First-principles data

r²SCAN run on RhSr3O5 (space group Pmc21, #26) (remark: the magnetic order is undecided) finished: largest atom-resolved magnetic moment = 1.37 Bohr magnetons, μ_0M = 0.24 T
GGA-PBEsol run on Mg13RhC14N28 (space group P-3m1, #164) finished: largest atom-resolved magnetic moment = 0.47 Bohr magnetons, μ_0M = 0.02 T, magnitude of the spin polarization at the Fermi level = 82 %, energy advantage of parallel spin alignment over the best alternative arrangement = 16 meV per magnetic atom